First-principles data

PBEsol run on Fe6PdNi [P4/mmm] finished: calculated E_gap = 0.00 eV